Computed values

Task: estimate the GFN1-xTB (tight binding) result for Sn3Ge3Si2 (P3m1) (+1% biaxial strain in the (11-20) plane, other dimensions held).
Answer: energy relative to the unstrained structure 2.412 meV atom⁻¹ and average in-plane normal stress (+ tensile, − compressive) 1.427 GPa

Q: What does PBE give for 2H-LiNbS2 (-3.6% uniaxial strain along [11-20])?
A: The energy relative to the unstrained structure is 12.13 meV atom⁻¹ and the applied uniaxial stress (σ > 0 for tension) is -6.848 GPa.

Task: estimate the PET-OMat-S (machine-learned potential) result for HfNiSi (F-43m) (+1.5% uniaxial strain along [001]).
Answer: energy relative to the unstrained structure 2.708 meV atom⁻¹ and applied uniaxial stress (σ > 0 for tension) 3.596 GPa

Q: What does PBEsol give for KLiTe (P4/nmm) (-1.5% biaxial strain in the (001) plane)?
A: The energy relative to the unstrained structure is 1.707 meV atom⁻¹ and the average in-plane normal stress (+ tensile, − compressive) is -0.594 GPa.

Task: estimate the SCAN result for silica (P6222) (-1% biaxial strain in the (10-10) plane).
Answer: energy relative to the unstrained structure 2.041 meV atom⁻¹ and average in-plane normal stress (+ tensile, − compressive) -2.243 GPa

Task: estimate the MACE-MPA-0 (machine-learned potential) result for cubic potassium niobate (-1.6% uniaxial strain along [111]).
Answer: energy relative to the unstrained structure 2.327 meV atom⁻¹ and applied uniaxial stress (σ > 0 for tension) -3.479 GPa

Task: estimate the LDA result for hexagonal potassium antimonide (+2% biaxial strain in the (0001) plane).
Answer: energy relative to the unstrained structure 3.678 meV atom⁻¹ and average in-plane normal stress (+ tensile, − compressive) 0.709 GPa

Task: estimate the LDA result for an atomically thin sheet of Al2InGaTeSe3 (+2% biaxial strain in its plane).
Answer: energy relative to the unstrained structure 6.624 meV atom⁻¹ and average in-plane stress σ_2D (+ tensile, − compressive) 1.592 N/m

Q: What does CHGNet 0.3.0 (machine-learned potential) give for Ga3AsP2O12 (C2) (-1.6% biaxial strain in the (001) plane)?
A: The energy relative to the unstrained structure is 0.757 meV atom⁻¹ and the average in-plane normal stress (+ tensile, − compressive) is -0.562 GPa.

Task: estimate the PBEsol result for SrZrPd2Bi2 (R3m) (-0.5% uniaxial strain along [1-100]).
Answer: energy relative to the unstrained structure 0.205 meV atom⁻¹ and applied uniaxial stress (σ > 0 for tension) -0.454 GPa

Task: estimate the r2SCAN result for an atomically thin sheet of ZrTiS2Se2 (+2% uniaxial strain along a shortest lattice vector).
Answer: energy relative to the unstrained structure 3.001 meV atom⁻¹ and uniaxial stress as force per unit width (positive for tension) 1.404 N/m

Task: estimate the PBE+D3(BJ) result for W3MoS3Se5 (P3m1) (-1% uniaxial strain along [11-20]).
Answer: energy relative to the unstrained structure 1.294 meV atom⁻¹ and applied uniaxial stress (σ > 0 for tension) -2.138 GPa

Q: What does PBE+D3(BJ) give for Ca2NCl (R-3m) (-2% uniaxial strain along [0001])?
A: The energy relative to the unstrained structure is 2.484 meV atom⁻¹ and the applied uniaxial stress (σ > 0 for tension) is -2.150 GPa.

Q: What does PET-MAD-S 1.6 (machine-learned potential) give for BeNi (Pm-3m) (+1.6% biaxial strain in the (001) plane)?
A: The energy relative to the unstrained structure is 4.252 meV atom⁻¹ and the average in-plane normal stress (+ tensile, − compressive) is 4.825 GPa.

Task: estimate the SevenNet-l3i5 (machine-learned potential) result for Nb4C2PS (P-6m2) (+2.4% biaxial strain in the (0001) plane).
Answer: energy relative to the unstrained structure 10.35 meV atom⁻¹ and average in-plane normal stress (+ tensile, − compressive) 4.964 GPa

Task: estimate the LDA result for RhIr3O8 (Cmmm) (+2% biaxial strain in the (001) plane) (remark: doubtful).
Answer: energy relative to the unstrained structure 11.20 meV atom⁻¹